Simulation summary

freestanding (-111)-oriented monoclinic Hf0.5Zr0.5O2 (P21/c) thin film with a thickness of 6 cation layers, Hf and Zr in alternate planes, 2×1 cell, bare, doped with 2 La for Hf and 1 O vacancy per 88 Å² cell, dopants in the outermost cation layer
functional: LDA on r2SCAN+rVV10 geometries
remark: the same calculation in r2SCAN+rVV10 missed its lab check
ΔE_seg referenced to the film's central layers (negative if exothermic): -1.757 eV per La

a free-standing (001) film of 6 cation layers cut from antipolar orthorhombic (Pbca) ZrO2, indexed on a 10.1 × 5.3 × 5.1 Å cell, bare, doped with 2 La for Zr and 1 O vacancy per 53 Å² cell, dopants in the outermost cation layer
functional: PBEsol on r2SCAN+rVV10 geometries
remark: the same calculation in r2SCAN+rVV10 missed its lab check; the doped film is only metastable with the dopants in the middle
ΔE_seg referenced to the film's central layers (negative if exothermic): -1.004 eV per La